C14H19NO4 (P21, monoclinic) was studied in r2SCAN+rVV10, where its atomic volume equals 9 Å^3/atom. AlNb2B6 (P6/mmm, hexagonal) was studied in DFT-r2SCAN, where its mean Nb Bader volume equals 11.5 Å3, its mean Al Bader volume equals 4.0 Å3 and its mean B Bader volume equals 8.9 Å3. Al2WV5 (Pbam, orthorhombic) was studied in DFT-r2SCAN, where its principal component of the electric field gradient at the tungsten site equals 11.5 ×10²¹ V/m², its asymmetry parameter η of the W EFG tensor equals 0.40, its principal component of the electric field gradient at the aluminum site equals 0.44 ×10²¹ V/m², its asymmetry parameter η of the Al EFG tensor equals 0.74, its absolute value of eQV_zz/h at the aluminum nucleus equals 1.58 MHz and its highest-frequency Al NQR line equals 0.436 MHz. Within r2SCAN+U, V5Pr4Si4O22 (P-1, triclinic) is found to have a dNN(Si–O) of 1.59 Å, a dNN(V–O) of 1.95 Å and a dNN(Pr–O) of 2.42 Å. SrPtGe2 (R-3m) was studied in DFT-r2SCAN, where its colour parameter L* equals 71, its CIE a* equals 3, its b* (CIELAB color) equals 7 and its CIELAB chroma equals 8. HfMgBi2O6 (P21/c, monoclinic) was studied in DFT-r2SCAN, where its absolute value of eQV_zz/h at the magnesium nucleus equals 1.65 MHz, its highest-frequency Mg NQR line equals 0.441 MHz, its principal component of the electric field gradient at the hafnium site equals 2.76 ×10²¹ V/m², its asymmetry parameter η of the Hf EFG tensor equals 0.76, its absolute value of eQV_zz/h at the hafnium nucleus equals 225 MHz and its highest-frequency Hf NQR line equals 45.2 MHz. Within r2SCAN+rVV10, AmLi3Br6 (C2, monoclinic) is found to have an electron mass 9° off the [101] direction of 5.8 m_0 and an electron effective mass along b of 16 m_0. Pt2Cu3Ga (Pmm2) was studied in DFT-r2SCAN, where its nearest-neighbour spacing d(Cu–Cu) equals 2.34 Å, its dNN(Cu–Ga) equals 2.40 Å, its dNN(Pt–Cu) equals 2.70 Å and its dNN(Pt–Ga) equals 2.70 Å.